Calculated properties

LAK + a wind-force scattering model gives the impurity-diffusion jump of one zinc atom into a neighboring tungsten vacancy in cubic W [Im-3m] (migration path of 2.74 Å, initial-to-final site vector (0.5, 0.5, 0.5) in crystal coordinates) (remark: the same calculation in r2SCAN missed its lab check; the calculated sign isn't robust; its sign is often wrong in transition metals) an electromigration wind-force coefficient K, Z*_wind × ρ, with j parallel to the jump vector (negative = force in the direction of electron flow) of -23 μΩ cm.